Simulation summary

α-quartz SiO2, S–F complex (S_O–F_i), charge 0, spin 1/2, about C1 symmetry, nucleus: O with 2 Si at 1.61 to 1.62 Å, 2.88 Å from the atom with the most spin by r2SCAN on HSE06 geometries (remark: in a test radical the isotropic part was over 25% off the all-electron value) → isotropic ¹⁷O hyperfine coupling a -16.4 MHz, axial ¹⁷O hyperfine coupling b (A∥ = a + 2b) -4.24 MHz